First-principles data

* atomic Mo adsorbed on Mo(110) precovered with 8.0 O per nm², 1.12 nm² cell: rev-vdW-DF2 shortest bond from adsorbate Mo to surface Mo 2.42 Å